Calculated properties

monoclinic CrCuGeS4 (space group C2/m, No. 12), neutral antisite Ge on the S sublattice (Ge_S) (next to 1 Cr, 1 Cu and 2 Ge), 28 atoms per supercell / DFT (r2SCAN) / mean outward NN displacement Δr around the defect 0.082 angstrom / largest displacement of a host atom 0.194 angstrom
SSi, neutral antisite S on the Si sublattice (S_Si) in a sheet, 48 atoms per supercell / SOGGA (remark: doubtful) / E_vac − EF 5.49 eV